Simulation summary

| crystal | case | theory | remark | formation energy at the electrode's Fermi level (against O2 molecules) [eV] |
|---|---|---|---|---|
| oxygen interstitial in an amorphous HfO2 capacitor stack with TiN(001) electrodes and 5.2 additional O atoms per nm² | 9.4 Å from the electrode's outer plane at interface 2, in the amorphous HfO2, 8.6×10¹³ per cm² | LAK | one site in one model; includes a wider rearrangement of the stack; a lone defect's would differ; only one void was searched; not checked against measurements | -0.91 |